Calculated properties

C10H6Te2 (space group P-1)
functional: r2SCAN+rVV10
⟨V_Bader⟩(C): 11.4 Å3
⟨V_Bader⟩(H): 6.2 Å3
⟨V_Bader⟩(Te): 36.6 Å3

ScFeSi2 (space group Cmce)
functional: r2SCAN
⟨V_Bader⟩(Sc): 10.3 Å3
⟨V_Bader⟩(Fe): 12.7 Å3
⟨V_Bader⟩(Si): 16.7 Å3